First-principles data

| crystal | space group | system | theory | calculated energy band gap [eV] | experimental value |
|---|---|---|---|---|---|
| CsBrF6 | R-3m | +3% uniaxial strain along [0001] | r2SCAN meta-GGA | 4.09 | - |
| BaSr3O8 | Fmmm | -3% uniaxial strain along [001], other dimensions held | GW (G₀W₀@r²SCAN) | 5.07 | - |
| Pb3SnCd2Te6 | P-3m1, #164 | P-3m1 order with 0% unlike pairs | HSE06 hybrid DFT | 0.29 | - |
| famatinite Cu3SbS4 | - | +1.6% uniaxial strain along [110], other dimensions held | r2SCAN meta-GGA | 0.00 | unstrained Cu3SbS4 (famatinite, I-42m): band gap 0.74 eV (298 K) |